Calculated properties

PET-OMat-S (machine-learned potential) run on CoGaMn₂N in No. 123 finished: formation energy = -0.3 eV/atom
DFT (PBEsol) run on silica (SiO₂) in No. 1 finished: longest distance from Si to its first shell of neighbours = 1.652 Å
DFT-LDA run on HfSnSe4 in P2/m, on the lattice of HfPtSe4 finished: density of states within about 0.2 eV of the Fermi level = 0.151 states/eV per atom
DFT (PBE) run on Ge₃Sn in No. 10 finished: density of states within about 0.2 eV of the Fermi level = 0.088 states/eV per atom
MS2 run on GeSb2Se4, sheet, +0.75% biaxial strain in its plane (remark: doubtful) finished: ionization energy = 5.0 eV
DFT-LDA run on BaO₆PbZr₂ in No. 121 finished: theoretical band gap = 3.2 eV
DFT-LDA run on BSb₂Sc in No. 51 finished: lowest optical phonon at the zone centre (negative if imaginary) = -155.6 cm⁻¹
SevenNet-0 (machine-learned potential) run on GaInO₆Y₂ in No. 187, -0.5% isotropic strain within the (10-10) plane finished: volume = 14 Å³/atom
SevenNet-l3i5 (machine-learned potential) run on AlLaO₆Sc₂ in No. 156 (remark: without LO-TO splitting) finished: highest zone-center phonon frequency = 574 cm-1
r2SCAN meta-GGA run on Co₃Nb₂Ru in No. 194 finished: formation energy = -0.1 eV/atom
MACE-MPA-0 (machine-learned potential) run on Zn2In2O5 in P63/mmc finished: formation energy = -1.6 eV/atom
SevenNet-l3i5 (machine-learned potential) run on Ba2ZrPbO6 in P4/mmm, -1.2% biaxial strain in the (001) plane finished: volume = 16 Å³/atom
DFT (PBE) run on gallium(II) sulfide (GaS), nanosheet finished: ionization energy = 6.0 eV
EAM (force field) run on Mo₃W₄ in No. 69, +1% isotropic strain within the (001) plane finished: volume = 16 Å³/atom
r2SCAN meta-GGA run on SnGeSi10 in Cm finished: lattice constant a = 6.795 Å, lattice constant b = 11.76 Å, lattice constant c = 6.795 Å, density = 3.063 g/cm³, mean distance to the nearest neighbour = 2.372 Å, β of the conventional cell = 109.5 °
PET-MAD-S 1.6 (machine-learned potential) run on AlB2N3 in P63mc, +0.5% biaxial strain in the (0001) plane finished: energy relative to the unstrained cell = 0.821 meV/atom, mean in-plane stress, positive in tension = 3.516 GPa